First-principles data

[SevenNet-0+D3(BJ) (machine-learned potential)] zinc silicon nitride (ZnSiN2) (R-3m), (11-20)-oriented surface, d_slab = 4.2 Å: surface energy σ = 2.6 J/m2
[DFT (PBEsol)] (001) NiIrGe surface (P4/nmm), d_slab = 18.3 Å: surface energy σ = 1.8 J/m2